Computed values

formula, case, functional, remark, result
diamond (C), "As_C-Be_C pair, charge 0, spin 1/2, about C3v symmetry, nucleus: C with 4 C at 1.53 to 1.54 Å, 4.91 Å from the atom with the most spin, mean of 3 alike", HSE06 hybrid DFT, -, isotropic ¹³C hyperfine coupling constant 13.9 MHz; b(¹³C) (where A∥ = a + 2b) 2.19 MHz; atomic spin population (Voronoi partitioning) 0.016 electrons; spin-up minus spin-down s occupation in the atom's PAW sphere 0.002 electrons; site-projected net spin of p character (PAW sphere) 0.010 electrons
4H-SiC, "S_C-N_i pair, 4H polytype, charge 0, spin 1/2, on the hexagonal site of C, about C1 symmetry, nucleus: C with 4 Si at 1.88 to 1.89 Å, 3.58 Å from the atom with the most spin", r2SCAN on HSE06 geometries, this charge is never the stable one; in a test radical the isotropic part was over 25% off the all-electron value, isotropic ¹³C hyperfine coupling constant 26.5 MHz; b(¹³C) (where A∥ = a + 2b) 0.18 MHz